Simulation summary

We ran PBEsol on RuFe<sub>2</sub>Ni in P4/mmm, no. 123 (remark: doubtful: the cell is unstable against strain in DFT) and found that its second-order elastic constant C<sub>11</sub> is 237.7 GPa, its second-order elastic constant C<sub>12</sub> is 256.9 GPa, its second-order elastic constant C<sub>13</sub> is 161.9 GPa, its second-order elastic constant C<sub>33</sub> is 331.6 GPa and its second-order elastic constant C<sub>44</sub> is 130.4 GPa.
When CsScMoWO8 in P3m1 is calculated with r²SCAN (remark: doubtful), the hole conductivity effective mass (directional harmonic mean) is 3.382 mₑ.